[PBEsol] In2PAs in P-4m2: volume = 26.8 Å³/atom
[LDA] YNiC2 in Amm2: calculated band gap = 0.00 eV
[LDA] MoWRu4Co2 in P-6m2, hexagonal, 2 + 2 superlattice: magnetic moment = 0.26 μB/atom
[LDA] ZrSSe, 2D sheet, two layers, turned 180°, S over Se (remark: doubtful): electron affinity = 5.67 eV
[PBE+D3(BJ)] PtSSe, 2D sheet (remark: doubtful): electron affinity = 4.79 eV
[PBEsol] SnPbGeSi in Pmm2, orthorhombic, 3 + 3 superlattice: density = 6.108 g/cm³, mean distance to the nearest neighbour = 2.648 Å, lattice constant a = 4.339 Å, lattice constant b = 4.345 Å, lattice constant c = 18.46 Å, mean distance from Sn to its 4 nearest neighbours = 2.635 Å
[rev-vdW-DF2] WMoSe2S2 in P-6m2, hexagonal, 2 + 2 superlattice: formation energy = -0.80 eV/atom
[HSEsol] BiSbSe2Te, 2D sheet, two layers, parallel, Se over Se (remark: doubtful): electron affinity = 4.69 eV
[PBEsol] TiTaW in Imma, orthorhombic: volume = 16.6 Å³/atom
[r²SCAN] PdPtGeSi in Pm, 1 + 1 superlattice: density of states within about 0.4 eV of the Fermi level = 0.263 states/eV per atom
[PBEsol] YTaSi2 in Pmc21: density of states within about 0.4 eV of the Fermi level = 0.327 states/eV per atom
[HSE06@PBE] BiSbTe3, sheet, two layers, turned 180°, Te over Te (remark: doubtful): ionization potential = 5.11 eV
[PBE] CsRbO2 in Pmmn, orthorhombic, 3 + 3 superlattice: hole mass (harmonic mean over directions) = 2.831 m_e
[SevenNet-l3i5 (machine-learned potential)] Co3Ni in Imm2, orthorhombic: bulk modulus = 154 GPa
[PBE] Mn2CuCoGe2 in P-6m2, hexagonal: density of states within about 0.4 eV of the Fermi level = 0.731 states/eV per atom, spin polarisation near the Fermi level = -16.27 %, largest spin moment on one atom = 2.879 μB
[PET-MAD-S 1.6 (machine-learned potential)] ZrMoN2 in P-6m2, hexagonal: bulk modulus = 216 GPa